Relaxed structures from a DFT study of the Zn vacancy at the Zn core of the 30° Shockley partial in ZnSe (F-43m)

They can include metastable forms and reference structures, such as a clean host or a free molecule. Learned potentials proposed many of the starting structures, and made any amorphous part.

The defect in the dipole's cell (Se288Zn287, charge -2), relaxed in r2SCAN:
575
Lattice="21.4935 -19.6491 0.9503 20.2659 19.6491 -1.1305 0 0 16.0278" pbc="T T T"
Se 11.006 9.374 -0.537
Zn 27.245 10.263 -0.522
Se 27.241 12.69 -0.485
Se 15.689 6.112 -0.379
Se 22.664 6.134 -0.35
Zn 24.957 6.978 -0.412
Se 17.987 9.386 -0.378
Se 24.939 9.416 -0.43
Zn 13.323 10.178 -0.439
Zn 20.3 10.212 -0.376
Se 13.354 12.656 -0.435
Se 20.314 12.665 -0.354
Zn 15.682 13.463 -0.363
Zn 22.632 13.505 -0.386
Zn 22.721 3.685 -0.269
Zn 17.998 6.925 -0.346
Se 22.666 15.95 -0.318
Zn 18.074 16.768 -0.27
Se 25.248 -0.426 -0.07
Zn 20.611 0.399 -0.084
Zn 27.487 0.462 -0.094
Zn 13.699 0.383 -0.033
Se 16.172 -3.702 0.146
Zn 18.467 -2.882 0.085
Zn 25.411 -2.898 0.122
Se 27.858 -6.956 0.25
Se 30.201 -3.633 0.232
Se 13.932 -6.971 0.329
Zn 30.166 -6.145 0.324
Zn 11.556 -2.87 0.286
Zn 9.302 -6.148 0.54
Se 9.277 -3.732 0.611
Zn 32.546 -2.919 0.574
Se 37.229 -3.721 0.66
Zn 4.727 -2.846 0.747
Se 39.687 -0.425 0.805
Se 4.803 -0.4 0.854
Se 32.765 -0.421 0.856
Zn 37.413 0.429 0.857
Zn 9.394 0.278 1.049
Zn 2.54 0.443 0.95
Se 37.585 2.866 1.057
Zn 5.113 3.689 1.192
Zn 33.086 3.801 1.2
Se 33.068 6.211 1.27
Zn 30.739 0.669 1.403
Se 9.816 2.76 1.365
Zn 7.501 6.896 1.397
Se 30.753 3.033 1.451
Se 12.164 6.043 1.535
Zn 28.415 7.034 1.458
Se 28.41 9.456 1.469
Zn 26.09 13.514 1.533
Zn 12.17 3.531 1.589
Se 26.132 6.161 1.588
Zn 14.474 6.88 1.611
Se 14.492 9.361 1.572
Se 21.466 9.397 1.625
Zn 16.809 10.183 1.622
Zn 23.774 10.232 1.581
Se 16.837 12.649 1.64
Se 23.775 12.673 1.608
Se 16.954 2.849 1.725
Se 23.898 2.858 1.744
Zn 19.249 3.665 1.745
Zn 26.159 3.725 1.661
Se 19.185 6.123 1.664
Zn 21.487 6.947 1.652
Zn 19.16 13.48 1.655
Se 19.209 15.935 1.725
Zn 21.539 16.785 1.699
Se 21.786 -0.422 1.935
Se 28.707 -0.412 1.935
Zn 17.151 0.391 1.916
Zn 24.06 0.406 1.915
Se 14.883 -0.431 1.972
Se 24.248 -16.763 2.102
Zn 19.647 -15.9 2.129
Se 21.974 -10.162 2.089
Zn 17.47 -9.434 2.148
Zn 19.75 -6.175 2.077
Se 19.628 -3.691 2.099
Se 26.636 -3.685 2.146
Zn 14.99 -2.883 2.134
Zn 21.92 -2.891 2.073
Se 19.711 -13.477 2.193
Se 26.652 -13.5 2.221
Zn 22.034 -12.544 2.195
Zn 24.248 -9.462 2.235
Se 17.406 -6.963 2.226
Se 24.342 -6.963 2.177
Zn 26.634 -6.177 2.232
Zn 28.948 -2.909 2.19
Zn 15.138 -12.629 2.281
Se 29.014 -10.264 2.314
Se 15.111 -10.207 2.33
Se 31.35 -6.959 2.348
Zn 12.77 -6.144 2.329
Se 12.71 -3.721 2.284
Zn 31.323 -9.453 2.4
Zn 10.471 -9.387 2.478
Se 10.453 -6.965 2.527
Zn 33.68 -6.186 2.513
Se 33.732 -3.702 2.579
Zn 8.139 -2.825 2.624
Se 5.829 -3.709 2.733
Zn 36.084 -2.9 2.667
Se 36.232 -0.435 2.846
Zn 40.857 0.435 2.817
Se 1.375 -0.411 2.945
Zn 6.016 0.374 2.863
Zn 33.99 0.467 2.881
Se 8.224 -0.467 2.975
Zn 36.485 3.733 3.069
Se 6.261 2.842 3.194
Se 34.152 2.889 3.183
Zn 31.919 7.029 3.289
Zn 8.659 3.505 3.381
Se 8.67 6.031 3.404
Se 29.592 6.235 3.449
Zn 29.555 3.828 3.47
Zn 10.981 6.87 3.515
Se 11.003 9.364 3.466
Zn 27.244 10.263 3.485
Se 27.24 12.689 3.522
Se 13.433 2.796 3.633
Se 15.686 6.104 3.625
Zn 24.957 6.977 3.595
Se 17.986 9.383 3.628
Se 24.939 9.416 3.578
Zn 13.32 10.173 3.565
Zn 20.3 10.211 3.631
Se 13.352 12.653 3.57
Zn 15.68 13.462 3.643
Zn 22.632 13.504 3.621
Se 27.334 2.888 3.67
Zn 15.725 3.634 3.701
Zn 22.721 3.684 3.739
Se 22.664 6.133 3.658
Zn 17.995 6.922 3.659
Se 20.313 12.664 3.653
Se 22.666 15.949 3.691
Zn 18.073 16.767 3.736
Se 20.438 2.853 3.763
Se 11.444 -0.513 3.859
Se 18.325 -0.42 3.939
Se 25.247 -0.43 3.937
Zn 20.606 0.397 3.92
Zn 27.486 0.46 3.912
Zn 13.656 0.317 3.978
Se 20.767 -16.772 4.123
Zn 23.106 -15.929 4.109
Zn 20.949 -9.449 4.121
Se 23.116 -3.695 4.097
Zn 18.454 -2.881 4.082
Zn 25.414 -2.901 4.124
Se 23.169 -13.489 4.182
Zn 25.49 -12.676 4.221
Zn 18.59 -12.637 4.193
Se 18.579 -10.205 4.229
Se 25.528 -10.217 4.232
Se 20.854 -6.964 4.169
Zn 23.156 -6.177 4.16
Zn 16.243 -6.146 4.206
Se 16.159 -3.693 4.15
Se 30.201 -3.631 4.239
Se 16.254 -13.485 4.279
Zn 13.961 -9.393 4.33
Zn 27.84 -9.436 4.3
Se 13.924 -6.962 4.331
Se 27.859 -6.948 4.252
Zn 30.172 -6.142 4.33
Zn 11.573 -2.849 4.322
Se 11.63 -10.199 4.468
Zn 9.297 -6.133 4.549
Se 9.275 -3.724 4.609
Zn 32.548 -2.917 4.581
Se 37.229 -3.721 4.667
Zn 4.727 -2.849 4.757
Se 39.687 -0.425 4.81
Se 4.805 -0.403 4.876
Se 32.766 -0.419 4.863
Zn 37.412 0.427 4.862
Zn 2.54 0.435 4.962
Se 37.583 2.868 5.064
Zn 5.107 3.684 5.184
Zn 33.087 3.801 5.207
Se 33.071 6.213 5.276
Zn 30.739 0.669 5.411
Se 9.898 2.765 5.438
Zn 7.504 6.906 5.374
Se 30.754 3.034 5.458
Se 12.183 6.086 5.54
Zn 28.415 7.032 5.465
Se 28.409 9.454 5.476
Zn 26.097 13.519 5.538
Zn 12.204 3.602 5.587
Se 26.132 6.159 5.595
Zn 14.496 6.9 5.616
Se 14.499 9.375 5.578
Se 21.467 9.398 5.632
Zn 16.815 10.19 5.628
Zn 23.775 10.236 5.587
Se 16.839 12.654 5.646
Se 23.779 12.678 5.615
Se 16.949 2.849 5.729
Zn 26.159 3.723 5.668
Se 19.183 6.123 5.671
Zn 21.486 6.947 5.659
Zn 19.161 13.482 5.661
Se 19.207 15.937 5.732
Zn 21.536 16.785 5.707
Zn 10.278 0.277 5.768
Se 23.898 2.855 5.751
Zn 19.245 3.665 5.751
Se 21.786 -0.426 5.94
Se 28.707 -0.411 5.942
Zn 17.151 0.394 5.929
Zn 24.061 0.404 5.921
Se 14.884 -0.434 5.99
Se 24.244 -16.768 6.111
Zn 19.65 -15.926 6.136
Se 19.629 -3.692 6.101
Zn 21.927 -2.89 6.084
Se 19.705 -13.486 6.209
Se 26.657 -13.503 6.224
Zn 22.038 -12.66 6.188
Se 22.038 -10.213 6.214
Zn 17.444 -9.399 6.228
Zn 24.356 -9.427 6.227
Se 17.389 -6.951 6.229
Se 24.349 -6.954 6.195
Zn 19.708 -6.157 6.16
Zn 26.66 -6.171 6.243
Se 26.636 -3.684 6.154
Zn 14.994 -2.88 6.153
Zn 28.951 -2.907 6.198
Zn 15.139 -12.634 6.29
Se 29.019 -10.258 6.315
Se 15.111 -10.206 6.331
Zn 12.769 -6.155 6.344
Se 12.719 -3.733 6.302
Zn 31.333 -9.455 6.406
Se 31.352 -6.96 6.354
Zn 10.469 -9.391 6.485
Se 10.451 -6.969 6.53
Zn 33.682 -6.186 6.52
Se 33.733 -3.702 6.586
Zn 8.17 -2.857 6.644
Se 5.845 -3.698 6.741
Zn 36.085 -2.9 6.674
Zn 40.852 0.432 6.826
Se 8.215 -0.439 6.904
Se 36.233 -0.434 6.853
Zn 5.983 0.445 6.873
Zn 33.991 0.468 6.888
Se 1.369 -0.411 6.953
Zn 36.485 3.729 7.081
Se 6.275 2.882 7.193
Se 34.153 2.891 7.19
Zn 31.92 7.03 7.298
Zn 8.67 3.62 7.369
Se 8.666 6.1 7.401
Zn 29.555 3.829 7.478
Se 29.593 6.236 7.455
Zn 10.995 6.881 7.53
Se 11.009 9.373 7.477
Zn 27.243 10.263 7.491
Se 27.24 12.69 7.529
Se 13.444 2.827 7.639
Se 15.688 6.112 7.635
Zn 24.956 6.977 7.601
Se 17.987 9.386 7.636
Se 24.938 9.415 7.584
Zn 13.326 10.178 7.575
Zn 20.3 10.212 7.638
Se 13.355 12.657 7.579
Zn 22.632 13.504 7.628
Se 27.334 2.889 7.677
Zn 15.745 3.646 7.715
Zn 22.721 3.683 7.745
Se 22.664 6.132 7.664
Zn 17.998 6.925 7.668
Se 20.313 12.665 7.66
Zn 15.683 13.464 7.651
Se 22.665 15.949 7.696
Zn 18.074 16.768 7.745
Se 20.437 2.852 7.768
Se 11.453 -0.466 7.938
Se 18.332 -0.424 7.945
Se 25.246 -0.429 7.945
Zn 20.611 0.397 7.93
Zn 27.487 0.46 7.92
Zn 13.698 0.384 7.982
Se 20.768 -16.772 8.135
Zn 23.109 -15.937 8.122
Se 23.116 -3.691 8.109
Zn 18.46 -2.882 8.099
Zn 25.419 -2.897 8.136
Se 23.175 -13.489 8.196
Zn 18.583 -12.654 8.225
Zn 25.507 -12.688 8.23
Se 25.53 -10.223 8.245
Zn 20.895 -9.409 8.221
Se 20.858 -6.949 8.193
Zn 23.17 -6.163 8.194
Zn 16.235 -6.144 8.239
Se 16.167 -3.697 8.16
Se 30.201 -3.633 8.246
Se 16.251 -13.485 8.289
Se 18.567 -10.211 8.252
Zn 13.963 -9.397 8.347
Zn 27.853 -9.445 8.313
Se 13.925 -6.968 8.343
Se 27.862 -6.955 8.264
Zn 30.175 -6.143 8.338
Zn 11.554 -2.869 8.3
Se 11.632 -10.199 8.474
Zn 9.3 -6.148 8.553
Se 9.275 -3.732 8.625
Zn 32.549 -2.917 8.588
Se 37.23 -3.72 8.674
Zn 4.727 -2.848 8.761
Se 39.687 -0.424 8.82
Se 4.805 -0.402 8.868
Se 32.767 -0.419 8.869
Zn 37.413 0.428 8.872
Zn 2.541 0.437 8.966
Zn 9.394 0.277 9.063
Se 37.583 2.869 9.074
Zn 5.119 3.68 9.207
Zn 33.088 3.801 9.217
Se 33.071 6.213 9.284
Zn 30.74 0.67 9.418
Se 9.817 2.76 9.381
Zn 7.51 6.893 9.413
Se 30.755 3.035 9.465
Zn 28.415 7.034 9.472
Se 28.409 9.456 9.482
Zn 26.09 13.514 9.547
Zn 12.171 3.531 9.605
Se 12.165 6.042 9.55
Se 26.131 6.16 9.601
Zn 14.475 6.881 9.626
Se 14.492 9.361 9.587
Se 21.466 9.396 9.639
Zn 16.809 10.183 9.637
Zn 23.774 10.232 9.595
Se 23.774 12.672 9.622
Se 16.954 2.848 9.738
Zn 26.158 3.724 9.675
Se 19.185 6.122 9.677
Zn 21.487 6.946 9.666
Se 16.838 12.649 9.654
Zn 19.16 13.481 9.669
Se 19.209 15.936 9.739
Zn 21.539 16.785 9.715
Se 23.898 2.855 9.758
Zn 19.249 3.664 9.759
Se 21.786 -0.426 9.949
Se 28.708 -0.411 9.949
Zn 17.151 0.391 9.931
Zn 24.061 0.405 9.932
Se 14.882 -0.431 9.987
Se 24.251 -16.768 10.12
Se 19.63 -3.692 10.113
Zn 21.928 -2.889 10.106
Zn 19.649 -15.925 10.151
Se 19.705 -13.485 10.227
Se 26.66 -13.506 10.239
Zn 22.037 -12.658 10.211
Se 22.038 -10.211 10.228
Zn 24.355 -9.425 10.25
Se 24.349 -6.952 10.212
Se 17.39 -6.95 10.244
Zn 19.71 -6.156 10.22
Se 26.636 -3.683 10.163
Zn 14.985 -2.88 10.156
Zn 28.951 -2.906 10.206
Zn 15.14 -12.634 10.313
Se 29.02 -10.266 10.332
Se 15.113 -10.207 10.342
Zn 17.446 -9.397 10.287
Zn 26.66 -6.169 10.255
Se 12.707 -3.719 10.298
Zn 31.331 -9.453 10.416
Se 31.351 -6.958 10.363
Zn 12.765 -6.14 10.351
Zn 10.469 -9.386 10.494
Se 10.451 -6.965 10.541
Zn 33.681 -6.185 10.527
Se 33.732 -3.701 10.593
Zn 8.138 -2.825 10.639
Se 5.829 -3.709 10.748
Zn 36.085 -2.899 10.681
Zn 40.858 0.435 10.835
Se 36.233 -0.434 10.86
Zn 6.016 0.374 10.88
Zn 33.991 0.468 10.896
Se 8.224 -0.467 10.989
Se 1.376 -0.411 10.961
Zn 36.486 3.734 11.094
Se 6.261 2.841 11.212
Se 34.153 2.89 11.198
Zn 31.919 7.03 11.307
Zn 8.658 3.505 11.397
Se 8.669 6.031 11.422
Zn 29.555 3.829 11.485
Se 29.591 6.236 11.461
Zn 10.98 6.87 11.531
Se 11.002 9.364 11.483
Zn 27.244 10.263 11.499
Se 27.24 12.689 11.536
Se 13.433 2.796 11.647
Se 15.686 6.104 11.639
Zn 24.956 6.977 11.609
Se 17.986 9.383 11.642
Se 24.938 9.416 11.591
Zn 13.32 10.173 11.58
Zn 20.3 10.211 11.645
Se 13.352 12.653 11.585
Zn 22.632 13.504 11.635
Se 27.334 2.889 11.683
Zn 15.725 3.634 11.716
Se 22.664 6.133 11.671
Zn 17.995 6.921 11.673
Se 20.313 12.664 11.667
Zn 15.68 13.462 11.657
Se 22.666 15.949 11.706
Se 20.438 2.853 11.776
Zn 22.722 3.684 11.753
Zn 18.073 16.768 11.751
Se 11.443 -0.512 11.874
Zn 20.606 0.397 11.939
Zn 27.487 0.46 11.929
Se 18.326 -0.42 11.95
Se 25.247 -0.429 11.952
Zn 13.655 0.317 11.995
Se 20.768 -16.772 12.146
Zn 23.107 -15.928 12.128
Se 23.117 -3.694 12.12
Zn 18.455 -2.88 12.114
Zn 25.415 -2.9 12.149
Se 23.169 -13.489 12.208
Zn 25.49 -12.675 12.235
Se 20.855 -6.962 12.217
Zn 23.157 -6.174 12.228
Se 16.16 -3.693 12.164
Se 16.255 -13.484 12.302
Zn 18.591 -12.635 12.261
Se 18.581 -10.203 12.277
Se 25.527 -10.216 12.255
Zn 20.952 -9.446 12.324
Zn 27.84 -9.435 12.318
Se 13.923 -6.961 12.345
Se 27.859 -6.947 12.273
Zn 16.243 -6.145 12.271
Zn 30.172 -6.141 12.347
Se 30.202 -3.631 12.254
Zn 11.572 -2.848 12.341
Zn 13.962 -9.392 12.361
Se 11.63 -10.199 12.479
Zn 9.297 -6.133 12.565
Se 9.274 -3.724 12.623
Zn 32.548 -2.917 12.595
Se 37.229 -3.721 12.681
Zn 4.727 -2.847 12.772
Se 39.687 -0.425 12.826
Se 4.804 -0.402 12.892
Se 32.766 -0.419 12.876
Zn 37.414 0.43 12.878
Zn 2.54 0.442 12.979
Se 37.586 2.867 13.081
Zn 5.101 3.693 13.199
Zn 33.086 3.802 13.225
Se 33.068 6.212 13.291
Zn 30.739 0.67 13.425
Zn 7.494 6.909 13.389
Se 9.897 2.766 13.453
Se 30.753 3.035 13.472
Zn 28.415 7.033 13.479
Se 28.409 9.455 13.489
Zn 12.203 3.602 13.602
Se 12.183 6.086 13.555
Se 26.132 6.161 13.608
Zn 14.495 6.9 13.63
Se 14.498 9.374 13.593
Se 21.467 9.399 13.646
Zn 16.815 10.19 13.643
Zn 23.776 10.236 13.601
Se 23.78 12.678 13.629
Zn 26.097 13.52 13.552
Se 16.95 2.849 13.742
Zn 26.159 3.725 13.682
Se 19.184 6.123 13.684
Zn 21.486 6.948 13.673
Se 16.839 12.654 13.66
Zn 19.161 13.482 13.675
Se 19.208 15.936 13.745
Zn 21.536 16.787 13.721
Zn 10.278 0.278 13.784
Se 23.899 2.857 13.765
Zn 19.245 3.665 13.765
Zn 17.152 0.393 13.944
Zn 24.061 0.407 13.938
Se 14.885 -0.435 14.004
Se 21.787 -0.421 13.954
Se 28.708 -0.411 13.957
Se 24.241 -16.763 14.13
Se 19.628 -3.689 14.113
Zn 21.922 -2.889 14.116
Zn 19.649 -15.898 14.16
Se 19.713 -13.476 14.246
Se 26.648 -13.497 14.242
Zn 22.037 -12.547 14.206
Zn 24.247 -9.461 14.24
Se 17.405 -6.96 14.248
Se 24.342 -6.962 14.228
Se 26.637 -3.685 14.17
Zn 14.999 -2.882 14.175
Zn 28.948 -2.908 14.213
Zn 15.138 -12.626 14.323
Se 29.012 -10.256 14.332
Se 15.111 -10.204 14.345
Zn 19.752 -6.165 14.301
Zn 26.635 -6.177 14.265
Se 12.722 -3.734 14.316
Se 21.973 -10.167 14.354
Zn 31.325 -9.455 14.421
Zn 17.477 -9.428 14.369
Se 31.351 -6.96 14.37
Zn 12.772 -6.158 14.366
Zn 10.47 -9.391 14.5
Se 10.452 -6.97 14.544
Zn 33.68 -6.186 14.534
Se 33.732 -3.702 14.6
Zn 8.17 -2.856 14.659
Zn 36.085 -2.899 14.688
Se 5.845 -3.697 14.756
Zn 40.853 0.44 14.84
Se 8.214 -0.437 14.918
Se 36.233 -0.435 14.867
Zn 5.983 0.45 14.888
Zn 33.99 0.466 14.903
Se 1.368 -0.41 14.967
Zn 36.483 3.735 15.095
Se 6.272 2.886 15.207
Se 34.15 2.886 15.205
Zn 31.919 7.03 15.313
Zn 8.666 3.623 15.382
Se 8.661 6.102 15.414
Zn 29.555 3.83 15.492
Se 29.591 6.236 15.469
Zn 10.99 6.882 15.544
Se 13.445 2.827 15.652
Se 27.335 2.891 15.691
Zn 15.746 3.645 15.729
Se 20.438 2.855 15.781
Se 11.454 -0.466 15.952
Se 18.332 -0.42 15.959
Se 20.768 -16.77 16.15
Zn 23.102 -15.904 16.136
Se 23.12 -3.69 16.121
Se 23.157 -13.473 16.211
Zn 25.474 -12.664 16.244
Zn 18.563 -12.541 16.243
Se 20.858 -7.094 16.202
Zn 23.055 -6.185 16.206
Se 16.252 -13.491 16.304
Se 18.703 -10.169 16.271
Se 25.508 -10.211 16.258
Zn 27.818 -9.45 16.326
Zn 16.257 -6.158 16.253
Zn 13.966 -9.403 16.361
Se 11.629 -10.199 16.488
